{"formula": "a-In–Ga–Zn–O with cation ratio In:Ga:Zn = 1:1:2", "case": "In atom (neighbours O at 2.08, 2.12, 2.12 and 2.18 Å; nearest metal Zn at 2.81 Å; 1.96 Å from the defect) with the most spin in its sphere at an O vacancy (charge +1; the missing O was bonded to 3 In and 1 Zn; nearest metals In at 2.0 Å, Zn at 2.0 Å, In at 2.4 Å, In at 2.8 Å and Zn at 3.7 Å)", "xc": "HSE06 on r²SCAN geometries", "remark": "a learned potential made the glass; this form is never the stable one in HSE06", "s-orbital spin population in the atom's PAW sphere [electrons]": 0.089, "l = 1 projected spin population in the atom's PAW augmentation sphere [electrons]": 0.055, "on-site d spin population (PAW sphere) [electrons]": 0.010}
{"formula": "4H-SiC", "case": "vacancy on the Si sublattice paired with F substituting for C, polytype: 4H, defect charge: 0, total spin: 1/2, C site: hexagonal, Si site: quasi-cubic, approx. defect point group: C1", "xc": "r²SCAN on HSE06 geometries", "integrated spin density summed over all C sites [electrons]": 0.97, "integrated spin density summed over all F sites [electrons]": 0.00, "integrated spin density summed over all Si sites [electrons]": 0.03}
{"formula": "Al3Sc", "sg": "Pm-3m", "case": "He trapped at a vacancy of Al, He next to 8 Al and 4 Sc, including the vacancy's formation, He taken from He gas, removed Al referred to the pure element", "xc": "r²SCAN+rVV10 on rescaled r²SCAN geometries", "remark": "not checked against measurements", "solution energy E_sol excluding zero-point energy [eV]": 2.91, "energy of dissolution (r2SCAN ZPVE included) [eV]": 2.97}
{"formula": "HF-exposed hydroxylated m-HfO2(001) (starting surface 7.6 bridging OH/nm², HF uptake 0.9 per nm²)", "case": "in-plane supercell area: 1.05 nm2", "xc": "r²SCAN+rVV10", "remark": "from a provisional projection", "average F–Hf ICOHP of added F bonded to 1 Hf [eV]": -5.74, "average F–Hf ICOBI of added F atoms coordinated to 1 Hf": 0.64}
{"formula": "hcp Mg", "sg": "P63/mmc, no. 194", "case": "single-crystalline, (11-20) top surface, I ∥ [0001], specularity parameter p = 0 at all surfaces", "xc": "r²SCAN + a Boltzmann size-effect model", "remark": "not checked against measurements", "line resistivity at 295 K (5 nm CD, aspect ratio 1) [micro-ohm cm]": 19.2, "line resistivity at 295 K (10 nm CD, aspect ratio 1) [micro-ohm cm]": 11.4, "line resistivity at 295 K (20 nm CD, aspect ratio 1) [micro-ohm cm]": 7.46}
{"formula": "In at the Cu(111)/TaN(0001) coincidence interface with Ta-terminated WC-type TaN", "case": "substituting on the most compressed Cu site, one solute atom per 0.66 nm², matched at 4:3 surface cells, rotated by 30°, TaN strained by -0.6% and -0.6%", "xc": "r²SCAN", "remark": "not checked against measurements; an idealized interface, with no sites tried inside the TaN", "segregation energy ΔE_seg from a bulk Cu substitutional site (negative if bound) [eV]": -0.05}
{"formula": "RuAl", "sg": "Pm-3m, no. 221", "case": "Mn substituting for Al", "xc": "GGA-PBEsol", "remark": "not checked against measurements", "defect formation energy relative to the lowest-energy Mn site at the Ru-rich limit where a native defect becomes spontaneous [eV]": 0.00, "defect formation energy relative to the lowest-energy Mn site at the Al-rich limit where a native defect becomes spontaneous [eV]": 0.70, "relative formation energy of Mn (most stable site = 0) at chemical potentials midway between the two limits [eV]": 0.00}
{"formula": "dissociative electron attachment to gas-phase PO2Br yielding PO2⁻ + Br", "xc": "ωB97M-V//ωB97X-D3(BJ)", "remark": "not checked against measurements", "thermodynamic threshold energy at 0 K [eV]": -0.66}
{"formula": "NO adsorbed on Si-terminated PtSi(011) (axes b < a < c)", "xc": "detailed balance with unit sticking on r²SCAN+rVV10//rev-vdW-DF2", "remark": "the same calculation in rev-vdW-DF2 missed its lab check on binding energies", "log10 of the desorption rate constant in s⁻¹ at 200 °C": 1.4, "log10 of the desorption rate constant in s⁻¹ at 300 °C": 4.1, "log10 of the desorption rate constant in s⁻¹ at 400 °C": 6.0}
{"formula": "Co", "sg": "P63/mmc", "case": "cleavage through a sheet of Fe on Co sites in the (0001) plane, 4.78 Fe per nm² or 1 per 4 primitive cells of the plane, neutral cell, cut between atomic planes 1.98 Å apart", "xc": "GGA-PBEsol", "decohesion energy without relaxation at a separation of 2.2 Å beyond the equilibrium interplanar spacing [J/m2]": 4.736, "unrelaxed W_sep at large separation [J/m2]": 5.108}
{"formula": "H in an interstice of the coincidence-type interphase boundary between (110)-oriented tetragonal MoSi2 and (0001)-oriented, N-terminated WC-type TaN", "case": "area per solute 0.71 nm², supercell with 4:9 surface cells, rotation angle 0.1°, in-plane strains in TaN of 2.8% and 2.5%", "xc": "RPBE", "remark": "the same calculation in r2SCAN missed its lab check; an idealized interface, with no sites tried inside the TaN; the fracture surfaces are metastable", "solute-induced change in the work of separation per solute atom in the Rice-Wang model, solute on the TaN side after fracture (negative = embrittling) [eV]": -0.57}
{"formula": "trimethylsilylated α-cristobalite SiO2(101) with 2.4 OSiMe3 and 2.4 OH per nm²", "case": "etch step (*O)Si(CH3)3 + HF(g) → (*O)SiF(CH3)2 + CH4(g) (HF replacing CH3), in-plane supercell area: 1.63 nm2", "xc": "r²SCAN+rVV10", "Si-F separation at the saddle point (bond formed in the reaction) [Å]": 2.03, "C-H separation at the saddle point (bond formed in the reaction) [Å]": 1.28, "r(F-H) at the TS, bond broken [Å]": 1.25, "r(Si-C) at the TS, bond broken [Å]": 2.15, "lower bound on the imaginary-mode wavenumber of the transition state [1/cm]": 722}
{"formula": "gaseous Zn(OH)(hfac)⁻", "case": "doublet, anion of: (hexafluoroacetylacetonato)(hydroxo)zinc", "xc": "ωB97X-D3(BJ)", "ZPE [eV]": 2.116}
{"formula": "W(CH3)5 adsorbed on Si-terminated tetragonal WSi2(112)", "xc": "RPBE//rev-vdW-DF2", "remark": "the same calculation in rev-vdW-DF2 missed its lab check", "formation energy referenced to solid W and gas-phase CH4 and H2 [eV]": 7.04}
{"formula": "CH2CHCH2NC* -> CH2CHCHNC* + H* on δ-Ni2Si(100) with Ni termination, in the b < a < c setting", "xc": "r²SCAN+rVV10//rev-vdW-DF2", "remark": "the same calculation in rev-vdW-DF2 missed its lab check", "transition-state energy relative to the adsorbed reactant [eV]": 0.89}
{"formula": "InGaZnO4", "sg": "P2/m, no. 10", "case": "vacancy on the Zn sublattice paired with Sn substituting for Ga, S = 1/2 center in charge state 0, symmetry close to C1, host with ordered rows of Ga and Zn", "xc": "HSE", "remark": "this charge is never the stable one", "integrated spin density summed over all Ga sites [electrons]": 0.00, "integrated spin density summed over all In sites [electrons]": -0.02, "integrated spin density summed over all O sites [electrons]": 1.02, "integrated spin density summed over all Sn sites [electrons]": 0.00, "integrated spin density summed over all Zn sites [electrons]": 0.00}
{"formula": "B3-type ZnO with Mg at 25% cation-site occupancy", "case": "σ = 0, single SQS configuration, Zn36Mg12O48", "xc": "r²SCAN+rVV10", "remark": "not checked against measurements", "total energy relative to the wurtzite structure [meV per formula unit]": 24.7}
{"formula": "a-In–Ga–Zn–O with cation ratio In:Ga:Zn = 10:1:1", "case": "In atom (bonded to 6 O at 2.09 to 2.37 Å), pristine, quenched model 1", "xc": "LAK on r²SCAN geometries", "remark": "such values missed their lab check, which had only other elements; a learned potential made the glass", "¹¹⁵In nuclear quadrupole coupling constant (C_Q) [MHz]": -215}
{"formula": "gas-phase dissociation SnH2Ph → SnH2 + Ph", "xc": "r²SCAN-D4//ωB97X-D3(BJ)", "remark": "not checked against measurements", "bond cleavage energy at 0 K [eV]": 2.11}
{"formula": "gaseous AlH(OtBu)", "case": "name: (tert-butoxo)hydridoaluminium", "xc": "ωB97M-V without VV10//ωB97X-D3(BJ)", "electric dipole moment [D]": 1.52}
{"formula": "a-In–Ga–Zn–O with cation ratio In:Ga:Zn = 4:2:3", "case": "O atom (neighbours Ga at 1.83 Å (which has 3 O), Zn at 2.17 Å (4 O), In at 2.21 Å (5 O), In at 2.22 Å (6 O); 3.08 Å from the defect) at an O vacancy (charge +1; the missing O was bonded to 1 In, 1 Ga and 2 Zn; nearest metals Ga at 1.7 Å, Zn at 2.1 Å, Zn at 2.2 Å, In at 2.4 Å and Zn at 3.5 Å)", "xc": "HSE06 on r²SCAN geometries", "remark": "a learned potential made the glass; this form is never the stable one in HSE06", "s-orbital spin population in the atom's PAW sphere [electrons]": 0.004, "l = 1 projected spin population in the atom's PAW augmentation sphere [electrons]": 0.054}
{"formula": "reaction Ti(CH3)Cl3(g) + SiH4(g) → Ti(SiH3)Cl3(g) + CH4(g)", "xc": "transition-state theory with Eckart tunneling on PW6B95-D3(BJ)//ωB97X-D3(BJ)", "remark": "not checked against measurements", "log10(k_∞/cm³ molecule⁻¹ s⁻¹) at 100 °C": -29.1, "log10(k_∞/cm³ molecule⁻¹ s⁻¹) at 200 °C": -25.7, "log10(k_∞/cm³ molecule⁻¹ s⁻¹) at 300 °C": -23.5, "log10(k_∞/cm³ molecule⁻¹ s⁻¹) at 400 °C": -21.9}
{"formula": "one Cd adatom on unsupported graphene with a tri-vacancy", "xc": "RPBE on r²SCAN+rVV10 geometries", "remark": "not checked against measurements; a trap on the path costs more to leave; leaving the opening costs more", "cross-layer diffusion barrier starting at the landing site [eV]": 0.31}
{"formula": "a-In–Ga–Zn–O with cation ratio In:Ga:Zn = 3:1:1", "case": "In atom (with a share of the trapped electrons; neighbours O at 2.01, 2.15, 2.17 and 2.36 Å; nearest metal Ga at 2.63 Å; 1.63 Å from the defect) at an O vacancy holding one H (charge -1; as H on metal; the missing O was bonded to 2 In and 2 Zn; nearest metals Ga at 1.6 Å, In at 1.6 Å, Zn at 2.1 Å, Ga at 3.2 Å and Zn at 3.4 Å)", "xc": "r²SCAN ΔSCF", "remark": "not checked against measurements; a learned potential made the glass; it may ionize in a larger cell; metals trap two of the electrons, and in HSE06 such forms are almost never as stable as charge +1; without the cell's charged background, about 0.2 eV higher per unit of positive charge", "E_B(In 3d) − ⟨E_B(In 3d, defect-free film)⟩ [eV]": -0.78}